We ran HSE06 on a nitrogen atom occupying an oxygen lattice site complexed with a zirconium atom occupying a hafnium lattice site (NO–ZrHf) in HfO2 (#29) (charge 0, spin 1/2, on the O site with 3 Hf at a mean 2.10 Å, about C1 symmetry, nucleus: Hf with 6 O at 2.04 to 2.26 Å and 1 N at 2.18 Å, 2.18 Å from the atom with the most spin) (remark: the electron may be partly the host's own; the isotropic part lacks core polarization) and found that its isotropic ¹⁷⁷Hf hyperfine coupling a is -20.9 MHz and its axial ¹⁷⁷Hf hyperfine coupling b (A∥ = a + 2b) is -0.45 MHz.